{"formula": "tetragonal CaTiO3", "expt.": "a = 5.498, c = 7.783 Å (tetragonal I4/mcm, high-temperature phase, above 1498 K transition); CaTiO3 (perovskite, optically isometric): density = 4.05 g/cm³ (stabilised by a few per cent calcium aluminate in solid solution)", "xc": "HSE06", "lattice constant a [Å]": 5.362, "lattice constant c [Å]": 7.754, "density [g/cm³]": 4.051, "mean distance to the nearest neighbour [Å]": 2.039, "mean distance from Ca to its 8 nearest neighbours [Å]": 2.558}
{"formula": "rubidium zinc arsenide (RbZn4As3)", "sg": "P4/mmm", "case": "neutral vacancy on the As sublattice (8-fold site), supercell size: 32 atoms, reference: pure elements", "xc": "SevenNet-l3i5 (machine-learned potential)", "defect formation energy [eV]": 1.1}
{"formula": "CoAg2Al2 intermetallic", "sg": "I4mm", "case": "Ga substitutional on Al (12-fold site), 1 in every 10 substituted", "xc": "TM", "remark": "doubtful: it includes the strain energy of another functional's geometry", "substitution energy [eV]": 0.1}
{"formula": "FeRh3Al2 intermetallic", "sg": "P4/mmm", "xc": "PBEsol", "bulk modulus [GPa]": 215}
{"formula": "PdNiCuIn2 intermetallic", "sg": "P3m1", "case": "neutral In on the Pd site, supercell size: 30 atoms, reference: pure elements", "xc": "HSE06", "remark": "doubtful: it includes the strain energy of another functional's geometry", "defect formation energy [eV]": 0.7}
{"formula": "IrCu3 intermetallic", "sg": "P6_3/mmc", "case": "(10-10) surface plane, t_film = 4.5 Å", "xc": "r²SCAN", "density of states within about 0.2 eV of the Fermi level [states/eV per atom]": 0.810}
{"formula": "BaSrCd4 intermetallic", "sg": "F-43m", "xc": "PBEsol", "energy of formation [eV per atom]": -0.3}
{"formula": "titanium carbide (Ti2C)", "sg": "I4_1/amd", "case": "Ru substitutional on Ti, 1 in every 16 substituted", "xc": "r2SCAN+SOC", "remark": "doubtful: it includes the strain energy of another functional's geometry", "substitution energy [eV]": 1.5}